First-principles data

PBEsol (partly with r2SCAN force constants) + T-matrix and Boltzmann transport run on 3C-carborundum, Mnᵢ defect, charge +1, no free-carrier scattering, 1e20 defects/cm³ (remark: the same calculation in r2SCAN missed its lab check on dopants that give free carriers; the defect's scattering is probably a little low) finished: average rate of phonon scattering by defects at 2 THz from bond-stiffness changes alone = 0.047 ns⁻¹, average rate of phonon scattering by defects at 3 THz from bond-stiffness changes alone = 0.28 ns⁻¹, average rate of phonon scattering by defects at 4 THz from bond-stiffness changes alone = 1.1 ns⁻¹, average rate of phonon scattering by defects at 6 THz from bond-stiffness changes alone = 9.7 ns⁻¹, average rate of phonon scattering by defects at 8 THz from bond-stiffness changes alone = 96 ns⁻¹, average rate of phonon scattering by defects at 12 THz from bond-stiffness changes alone = 120 ns⁻¹